formula	space group	method	result
Ti4Ru3Zn	Pmmm	DFT (r2SCAN)	L* 79; a* value 2; CIE b* -1; C* (CIELAB color) 2
Sr2Pt3ZnSi4	P-4m2	DFT (r2SCAN)	shear elastic modulus 50.3 GPa; modulus of elasticity in tension 132 GPa; Poisson ratio (ν) 0.31; volumetric mass density 8.47 g/cm³; bulk modulus (K) 116 GPa; A^U 0.41
Tl₂WOF₅	I4mm	hybrid DFT (HSE06)	theoretical direct band gap 2.98 eV
Cu11Mg4O15	Pm	hybrid DFT (HSE06)	largest sphere-integrated Cu moment magnitude 0.74 Bohr magnetons; largest sphere-integrated O moment magnitude 0.13 Bohr magnetons
Ca₂Ru₂BP₂	C2/m	DFT (r2SCAN)	average QTAIM charge of Ca 1.43 e; average QTAIM charge of Ru -0.45 e; average QTAIM charge of B -0.29 e; average QTAIM charge of P -0.84 e
Ba2Cu3F10	C2/m	DFT (r2SCAN)	electron effective mass m* 48.00 mₑ
CuGa₆	Cmcm	DFT (r2SCAN)	product of resistivity and electron mean free path along the least favourable axis 12.0 ×10⁻¹⁶ Ω m²
Zr₇Co₂Pt₂	Imm2	DFT (r2SCAN)	g(EF) 0.97 per eV per atom
Y₄N₂Te₃	C2/m	hybrid DFT (HSE06)	theoretical direct band gap 1.12 eV; theoretical band-gap energy (incl. SOC) 1.07 eV; theoretical smallest same-k valence-to-conduction gap with SOC 1.08 eV
C₁₇H₁₇NO₃	P2₁/m	r2SCAN+rVV10	⟨V_Bader⟩(C) 9.5 Å3; ⟨V_Bader⟩(H) 6.4 Å3; ⟨V_Bader⟩(O) 15.8 Å3; ⟨V_Bader⟩(N) 7.3 Å3
La₅CuIn₄	P4/mmm	DFT (r2SCAN)	average QTAIM charge of La 1.17 e; average QTAIM charge of Cu -1.21 e; average QTAIM charge of In -1.16 e
CaZrZn₁₇	R3m	DFT (r2SCAN)	Zr 4d orbital occupancy per atom 3.9; Zr 4d-band center vs. EF (occupied states) -1.84 eV; Zn 3d orbital occupancy per atom 10; Zn 3d-band center vs. EF (occupied states) -7.86 eV